{"compound": "amorphous SiCN:H with a hydrogen content of 39 at.% (simulation cell Si36N22C28H54)", "system": "reaction Si-C + H2S → Si-SH + H-C of one molecule with one Si-C bond, via the lowest-energy TS located among the bonds studied", "method": "r²SCAN on r²SCAN+rVV10 geometries", "remark": "barely checked against measurements; the glass is a bond-switching model; probably about 0.2 eV too low, to judge by coupled cluster on molecules; a higher saddle may lie on the way", "barrier to reaction from the molecule's energetically most favourable state beside the bond [eV]": 1.12}
{"compound": "otherwise Cl-covered Ge(001)-2×1", "system": "reaction SiH3CH3(g) → SiH2CH3* + H* (dissociative adsorption) at the two atoms of one dimer (bare Ge and bare Ge), 2.56 nm² cell", "method": "RPBE//r²SCAN+rVV10", "remark": "r2SCAN+rVV10 missed its lab check on barriers", "activation energy from the adsorbed state [eV]": 0.60, "ETS − E(separated reactants) [eV]": 0.63, "backward reaction barrier [eV]": 1.46}
{"compound": "AlN(0001) surface with three quarters of its outermost Al atoms capped by OH and the remainder by H2O", "system": "etch step *Al + *OH + HF(g) + NH3(g) → *Al-F + H2O(g) + NH3(g) (HF turning OH into H2O, with NH3 as the proton's relay), in-plane cell area of 1.00 nm²", "method": "HSE06-D3(BJ)//r²SCAN+rVV10", "remark": "not checked against measurements; a barrierless path may exist; a higher saddle may lie on the way; other bonds change too; the polar slab has an unscreened field; the saddle covers only a later part of the step; the surface is metastable, as it has a lower form", "Ea from the start of the path [eV]": 0.77, "energy of the transition state with respect to the infinitely separated reactants [eV]": -0.87}
{"compound": "a-Ta2O5 (4.7 OH/nm²)", "system": "reaction O-H* + Hf(MeCp)2Me2 → O-Hf(MeCp)Me2* + MeCpH (Hf(MeCp)2Me2 = dimethylbis(methylcyclopentadienyl)hafnium), supercell area of 1.27 nm²", "method": "rev-vdW-DF2//r²SCAN+rVV10", "remark": "r2SCAN+rVV10 missed its lab check on barriers; one patch of a glass that a learned potential made; the slab has a lower form", "activation barrier from the adsorbed state [eV]": 1.25, "energy of the transition state with respect to the separated reactants [eV]": 0.04}
{"compound": "α-cristobalite SiO2(101) with 4.9 F per nm²", "system": "ligand transfer F* + Zn(CH3)2 → CH3* + ZnF(CH3), which hands CH3 to a top Si atom (originally bonded to 3 O and 1 F), 1.63 nm² cell", "method": "ωB97M-V//r²SCAN+rVV10", "remark": "r2SCAN+rVV10 missed its lab check on barriers", "activation energy from the adsorbed state [eV]": 1.27, "ETS − E_separated reactants [eV]": 0.91, "energy barrier of the back reaction from the adsorbed products [eV]": 1.16, "overall energy barrier, desorption included (largest energy rise from any state to any later state) [eV]": 1.27}
{"compound": "Si(100)-(2×1), with one Cl on each dimer atom", "system": "etch step (*Si)2(*SiCl)Si• + CH3Cl(g) → (*Si)2(*SiCl)SiCl + CH3(g) (the dangling bond taking Cl from CH3Cl), 1.18 nm² cell", "method": "HSE06-D3(BJ)//r²SCAN+rVV10", "remark": "this method missed its lab check on barriers; semilocal DFT tends to lower or remove radicals' barriers", "activation energy from the adsorbed state [eV]": 0.39, "ETS − E_separated reactants [eV]": 0.08, "energy barrier of the back reaction from the adsorbed products [eV]": 0.63, "overall energy barrier, desorption included (largest energy rise from any state to any later state) [eV]": 0.39}
{"compound": "amorphous Al2O3 at 7.2 OH per nm² with surface O-WCl4* formed via O-H* + WCl5 → O-WCl4* + HCl", "system": "reaction WCl4* + H2 → WHCl3* + HCl, supercell area of 1.11 nm²", "method": "optB88-vdW//r²SCAN+rVV10", "remark": "not checked against measurements; one patch of a glass that a learned potential made; the precursor's own reaction is doubtful; the slab has a lower form", "activation barrier from the adsorbed state [eV]": 0.98, "energy of the transition state with respect to the separated reactants [eV]": 1.01, "ΔE_rxn (separated reactants → adsorbed products) [eV]": 0.53, "ΔE_rxn (separated reactants → separated products) [eV]": 1.05, "gaseous product desorption energy [eV]": 0.52}
{"compound": "clean Cu(111)", "system": "reaction HfCl4 → HfCl3* + Cl* (dissociative adsorption), surface supercell of 0.88 nm²", "method": "rev-vdW-DF2//r²SCAN+rVV10", "remark": "r2SCAN+rVV10 missed its lab check on barriers", "activation energy from the adsorbed state [eV]": 0.09, "ETS − E(separated reactants) [eV]": -0.63, "backward reaction barrier [eV]": 0.04, "overall reaction barrier, maximum energy rise from any state to a subsequent state [eV]": 0.09}